DFT results

transition-state theory on RPBE with r2SCAN+rVV10's prefactor predicts that a homoepitaxial Cu adatom on Cu(100) under 1.5% biaxial compressive strain (remark: not checked against measurements) has a rate per path of hopping in the easiest direction (25 °C) of 31000 s⁻¹, a rate per path of hopping in the easiest direction (100 °C) of 1.3e+06 s⁻¹, a rate per path of hopping in the easiest direction (250 °C) of 9.1e+07 s⁻¹ and a rate per path of hopping in the easiest direction (400 °C) of 9.6e+08 s⁻¹.